Simulation summary

compound; space group; case; method; remark; result
InGaZnO4 (IGZO); P2/m; Co dopant on a Ga site, Ga and Zn ordered in rows, charge +1, spin 3/2, about Cs symmetry, nucleus: O with 1 Co at 1.84 Å, 1 Ga at 1.93 Å and 1 Zn at 2.04 Å, 1.84 Å from the atom with the most spin, mean of 2 alike; HSE; the ground state is unsure; "¹⁷O principal hyperfine coupling constant (smallest in magnitude) -13.8 MHz; intermediate-magnitude principal value of the ¹⁷O hyperfine tensor -17.2 MHz; largest-magnitude principal value of the ¹⁷O hyperfine tensor -25.8 MHz; core-polarization contribution to the ¹⁷O isotropic hyperfine coupling constant 9.19 MHz"
Ca2Rh5B4; Fmmm; relaxed using the r2SCAN functional, a the shortest axis and c the longest; r²SCAN + SOC; -; "ρλ along the a axis at constant λ 18.2 ×10⁻¹⁶ Ω m²; (ρ₀λ)_b, constant mean free path 20.7 ×10⁻¹⁶ Ω m²; ρ₀λ product along c (constant mean free path approximation) 16.8 ×10⁻¹⁶ Ω m²; resistivity-mean free path product ρλ in the constant-λ approximation (from the orientationally averaged conductivity) 18.5 ×10⁻¹⁶ Ω m²"